* Mg6RhPt5 in #65, -1.5% strain applied along the [010] axis: BEEF-vdW density of states within about 0.4 eV of the Fermi level 0.276 states/eV per atom, energy relative to the unstrained cell 0.743 meV/atom, uniaxial stress, positive in tension -0.993 GPa
* LaIrPtSi2 in #129: SevenNet-l3i5 (machine-learned potential) (remark: without LO-TO splitting) highest zone-center phonon 355 cm-1